Calculated properties

We ran DD-r2SCAN on Ti incorporated on the Hf sublattice (Ti_Hf) in hafnium zirconium oxide HfZrO₄ (space group Pc, #7) (total magnetic moment 1 μB for q = -1 and 2 μB for q = -2) (remark: such values missed their lab check) and found that its vertical photoionisation energy for electron release from charge state -2 is 1.94 eV.